Computed values

At the r2SCAN (our DFT code, on a learned potential's structure) level, a Σ17(223) grain boundary in Cu with S in hole 1 and C in hole 3 and its roomy atom taken out and S for its tight atom shows a specific resistance of 1.251 fΩ m².
According to r2SCAN (our DFT code, on a learned potential's structure), a Σ3 (110) twist grain boundary in W with substitutional N at the tight site has a specific resistance of 1.721 fΩ m².
At the r2SCAN (CP2K, on a learned potential's structure, mesh ang: 28, transmission mesh ang: 130) level, a (10-11) grain boundary in Ru with C substituted at the large-volume site (2× supercell) shows a specific resistance of 0.748 fΩ m².
At the r2SCAN (CP2K, on a learned potential's structure, mesh ang: 28, transmission mesh ang: 130) level, a Σ9(114) grain boundary in Cu with C in hole 1 shows a specific resistance of 0.403 fΩ m².
According to r2SCAN (our DFT code, on a learned potential's structure), a Σ5(310) grain boundary in Mo with O in hole 1 and C in hole 3 and C for its tight atom has a specific resistance of 2.376 fΩ m².
At the r2SCAN (CP2K, on a learned potential's structure, mesh ang: 27, transmission mesh ang: 130) level, a Σ11(332) grain boundary in Cu shows a specific resistance of 0.179 fΩ m².
At the LDA (SIESTA, on a learned potential's structure, single-ζ) level, a (10-13) GB in Ru with interstitial O at site 1 and with C and S substituting for Ru at the expanded and compressed sites, respectively shows a specific resistance of 1.213 fΩ m².
At the r2SCAN (our DFT code, on a learned potential's structure, mesh ang: 28, transmission mesh ang: 130) level, a Σ11(113) Ir grain boundary with N segregated to interstitial site 1 shows a specific resistance of 0.939 fΩ m².
According to r2SCAN (CP2K, on a learned potential's structure, mesh ang: 28, transmission mesh ang: 130), a Σ11(332) grain boundary in Mo with S for its roomy atom and C for its tight atom has a specific resistance of 1.255 fΩ m².
At the LDA (CP2K, on a learned potential's structure, mesh ang: 28, transmission mesh ang: 130) level, a Σ3(112) grain boundary in W with H at interstitial sites 1 and 3 shows a specific resistance of 1.116 fΩ m².
At the r2SCAN (CP2K, on a learned potential's structure, mesh ang: 28, transmission mesh ang: 130) level, the Cu Σ3(111) GB with O substituting for Cu at the tight site in a 6× supercell shows a specific resistance of 0.546 fΩ m².
According to LDA (SIESTA, on a learned potential's structure, single-ζ), a Σ17(410) grain boundary in Cu with S in hole 1 has a specific resistance of 0.695 fΩ m².
According to r2SCAN (CP2K, on a learned potential's structure, mesh ang: 28, transmission mesh ang: 130), a Σ3(111) grain boundary in Rh with P for its roomy atom and P for its tight atom, in a 2-fold cell has a specific resistance of 1.228 fΩ m².
At the r2SCAN (our DFT code, on a learned potential's structure, mesh ang: 28, transmission mesh ang: 130) level, the Rh Σ11(113) GB with B and H co-segregated to interstitial sites 1 and 2 respectively shows a specific resistance of 0.416 fΩ m².
At the r2SCAN (CP2K, on a learned potential's structure, mesh ang: 28, transmission mesh ang: 130) level, a Σ3(111) grain boundary in Mo with S for its tight atom shows a specific resistance of 1.282 fΩ m².
At the r2SCAN (CP2K, on a learned potential's structure, mesh ang: 28, transmission mesh ang: 130) level, the ruthenium (31-40) grain boundary containing interstitial sulfur (site 1) and interstitial oxygen (site 3) shows a specific resistance of 1.006 fΩ m².
At the LDA (CP2K, on a learned potential's structure, grid ry: 600, mesh ang: 28, transmission mesh ang: 130) level, a (10-12) grain boundary in Ru with S for its roomy atom shows a specific resistance of 0.706 fΩ m².
At the r2SCAN (CP2K, on a learned potential's structure, mesh ang: 28, transmission mesh ang: 130) level, a (11-23) GB in Ru with O inserted in interstice 1 shows a specific resistance of 0.655 fΩ m².
At the LDA (CP2K, on a learned potential's structure, grid ry: 600, mesh ang: 28, transmission mesh ang: 130) level, the Ru (10-12) GB with one vacancy at the open site and one at the compressed site shows a specific resistance of 0.536 fΩ m².
According to LDA (CP2K, on a learned potential's structure, grid ry: 600, mesh ang: 28, transmission mesh ang: 130), a Σ7(123) grain boundary in Ir, second form, with Si in hole 3 has a specific resistance of 0.753 fΩ m².
At the r2SCAN (our DFT code, mesh ang: 32, transmission mesh ang: 130) level, a Σ17(223) GB in Co with C occupying interstitial position 1 shows a specific resistance of 0.829 fΩ m².
At the r2SCAN (CP2K, on a learned potential's structure, mesh ang: 28, transmission mesh ang: 130) level, a Σ3(111) twin boundary in W with Cl occupying interstitial position 1 shows a specific resistance of 1.672 fΩ m².
At the r2SCAN (our DFT code, on a learned potential's structure, cutoff ev: 600, lead ang: 26, mesh ang: 40, transmission mesh ang: 130) level, the O-doped Mo Σ7(123) GB (interstitial positions 1 and 3 occupied) shows a specific resistance of 1.559 fΩ m².
At the r2SCAN (our DFT code, on a learned potential's structure, cutoff ev: 550, mesh ang: 36) level, the Mo Σ7(123) GB with a monovacancy at the expanded site (2× supercell) shows a specific resistance of 0.857 fΩ m².
At the r2SCAN (CP2K, on a learned potential's structure, mesh ang: 28, transmission mesh ang: 130) level, the B-doped Ir Σ3(111) grain boundary (interstitial site 1, 2-fold supercell) shows a specific resistance of 0.456 fΩ m².
According to r2SCAN (our DFT code, on a learned potential's structure, lead ang: 30, mesh ang: 30, transmission mesh ang: 130), a Σ3(111) twin boundary in W with F occupying interstitial position 1 has a specific resistance of 1.586 fΩ m².
At the r2SCAN (our DFT code, on a learned potential's structure) level, the Σ5(310) Mo GB co-doped with N (interstitial position 1) and S (both open and compact substitutional positions) in a cell 3 times the base size shows a specific resistance of 1.146 fΩ m².
According to r2SCAN (our DFT code, mesh ang: 32, transmission mesh ang: 130), a Σ5(310) Co grain boundary with Si at interstitial site 2 and C at the loose substitutional site has a specific resistance of 1.426 fΩ m².
At the r2SCAN (CP2K, on a learned potential's structure, mesh ang: 44, transmission mesh ang: 220) level, a Σ5(210) rhodium grain boundary with oxygen occupying interstitial position 1 shows a specific resistance of 0.772 fΩ m².
At the LDA (CP2K, on a learned potential's structure) level, a Σ19(331) boundary in iridium with oxygen occupying interstitial position 1 shows a specific resistance of 0.746 fΩ m².
At the r2SCAN (our DFT code, on a learned potential's structure, cutoff ev: 650, lead ang: 30, mesh ang: 28, transmission mesh ang: 130) level, a Σ3(111) twin boundary in Mo with C occupying interstitial position 1 shows a specific resistance of 1.134 fΩ m².
According to r2SCAN (our DFT code, mesh ang: 32, transmission mesh ang: 130), a Σ11(113) grain boundary in Co with N in hole 1 has a specific resistance of 0.976 fΩ m².